Calculated properties

Q: What does r2SCAN give for an atomically thin sheet of calcium zinc chloride (CaZnCl4) (biaxially strained in plane by +0.75%)?
A: The electron affinity (EA) is 3.66 eV.

Task: estimate the r2SCAN result for fluorite-type CoSi2 (space group Fm-3m).
Answer: density of states N(E) averaged over approximately EF ± 0.2 eV 0.321 states/eV per atom, average Fermi velocity 7.912 10⁵ m/s, GH 77.80 GPa, Hill-averaged Young's modulus 206.5 GPa, single-crystal elastic constant C11 269.3 GPa and single-crystal elastic constant C12 163.5 GPa
As measured, it has a Young's modulus of 160 GPa, a C11 of 225 GPa (single crystal, 298 K, ultrasonic) and a C12 of 138 GPa (single crystal, 298 K, ultrasonic).

Task: estimate the PBEsol result for Ga3PSb2 (space group I-4m2) (in the Al3PSb2 lattice).
Answer: mean NN distance 2.537 Å and ⟨dNN⟩ (Ga site, 4-fold coordination) 2.566 Å

Q: What does LDA give for Sc5N3P2 (space group R-3m)?
A: The lattice parameter a is 3.263 Å, the lattice constant c is 42.90 Å, the volumetric mass density is 4.140 g/cm^3 and the mean NN distance is 2.302 Å.